First-principles data

[PBEsol] NiTeO [P4/nmm], point defect Al_Ni, on 1 of 8 sublattice sites: lattice constant a = 3.800 Å, lattice constant c = 7.278 Å, mean distance from the doped site to its 4 nearest neighbours = 1.847 Å, change in volume per atom = -0.095 %